First-principles data

[r²SCAN] BeMg₇Si₁₆O₄₀ (space group #3): electronic permittivity = 2.22, lowest optical vibration at Γ = 38 cm⁻¹, highest vibration at Γ, with the longitudinal shift = 1232 cm⁻¹
[r2SCAN+rVV10] CClF₃ (space group #160): volume = 15.8 Å³ per atom
[r²SCAN] Ga₂ZnLi₄ (space group #63), (100) surface: surface energy = 0.84 J/m²
[HSE] ZnSnTeO6 (space group P42nm), temperature: 300: lattice thermal conductivity along c at 300 K by the Boltzmann equation in HSE06 = 14.54 W/(m K)
[GGA-PBEsol] Ti₃MgN₄ (space group #221): density = 4.98 g/cm³, energy above competing phases = 10 meV/atom, states at Fermi level = 0.25 per eV per atom
[rev-vdW-DF2] HgCl₂ (space group #64): formation energy = -0.72 eV per atom [expt.: HgCl2 (Pnma): formation enthalpy = -224 kJ/mol (298 K)]
[rev-vdW-DF2] NaBiC₂O₆ (space group #26): volume = 11.9 Å³ per atom
[Boltzmann transport with scattering in proportion to the density of states (r2SCAN's bands fitted to HSE06's, with spin-orbit coupling)] AlGa₁₂InN₁₄ (space group #25), temperature: 300, bands: hse06, doping: 19: Seebeck coefficient with 10¹⁹ electrons per cm³ at 300 K, with scattering in proportion to the density of states = -82 μV/K, Seebeck coefficient with 10¹⁹ holes per cm³ at 300 K, with scattering in proportion to the density of states = 250 μV/K
[Boltzmann equation in r2SCAN+U, with Al's mass set to 96] WAl₂O₆ (space group #136), temperature: 300, mass of: Al, mass: 96.0: mean lattice thermal conductivity at 300 K by the Boltzmann equation in r2SCAN+U, with one element's mass changed = 14.83 W/(m K), lattice thermal conductivity in its best direction at 300 K by the Boltzmann equation in r2SCAN+U, with one element's mass changed = 14.98 W/(m K), lattice thermal conductivity in its worst direction at 300 K by the Boltzmann equation in r2SCAN+U, with one element's mass changed = 14.75 W/(m K), ratio of the best direction's lattice thermal conductivity to the worst's at 300 K by the Boltzmann equation in r2SCAN+U, with one element's mass changed = 1.02, mean lattice thermal conductivity with one isotope of each element at 300 K by the Boltzmann equation in r2SCAN+U, with one element's mass changed = 14.94 W/(m K), mean width of the phonons, as a share of their frequency, at 300 K by the Boltzmann equation in r2SCAN+U, with one element's mass changed = 1.70 %
[r²SCAN] Ga₂CuMg (space group #136): net magnetic moment = 0.00 μB per atom
[r²SCAN] Au₃Cu₂Fe₃ (space group #123): density = 13.14 g/cm³, energy above competing phases = 39 meV/atom, cohesive energy = 4.00 eV/atom, states at Fermi level = 0.45 per eV per atom
[r2SCAN+rVV10] SnBa₂ (space group #225): density = 4.46 g/cm³, energy above competing phases = 65 meV/atom, cohesive energy = 3.36 eV/atom